Calculated properties

| compound | space group | case | functional | remark | result |
|---|---|---|---|---|---|
| Sr2Au3Ga6 | P-62m | (10-10) surface, slab thickness = 6.8 Å | DFT (PBEsol) | - | computed band gap 0.00 eV |
| NaCrSe2 | R3m | As replacing Se (site 2 of 2), 1 out of 14 | TASK | - | net spin moment of the cell 20 μB; largest spin moment on one atom 3.486 μB |
| LaBi2Sn3O6Br3 | Cm | - | DFT (r2SCAN) | - | mean electron effective mass 0.55 m_e |
| TaSiTe | P4/nmm | neutral Si-on-Te antisite, 24-atom cell | r2SCAN+rVV10 | - | density of states within about 0.4 eV of the Fermi level 0.415 states/eV per atom |
| Ti2Ni3Si4 | P-3m1 | Zr replacing Ti, 1 out of 8 | DFT (r2SCAN) | - | density of states within about 0.4 eV of the Fermi level 0.387 states/eV per atom |
| La2AgAu3Sn4 | P-4m2 | neutral Au vacancy (4-fold site), 30-atom cell | optPBE-vdW | - | density of states within about 0.4 eV of the Fermi level 0.441 states/eV per atom |
| ZnTiNb2O8 | P2 | In replacing Zn, 1 out of 4 | r2SCAN+D3(BJ)-ATM | - | net spin moment of the cell 1 μB; largest spin moment on one atom 0.146 μB |
| CrCo7 | P-6m2 | neutral Co vacancy (site 2 of 3), 24-atom cell | DFT (PBEsol) | doubtful | mean outward shift of the defect site's first shell of neighbours -0.022 Å; largest shift of a host atom 0.044 Å |